Within RPBE, the (11-1) surface of Mg7Pd2Ga2 (C2/m) (remark: on (11−1), next to Mg and Pd) is found to have a RPBE dissociative adsorption energy of H2 (adjacent fragments) of -0.29 eV.
Within RPBE, the (103) surface of Y2BiO2 (I4/mmm) (remark: on (103), next to O and Y) is found to have a RPBE dissociative adsorption energy of H2 (adjacent fragments) of 0.57 eV.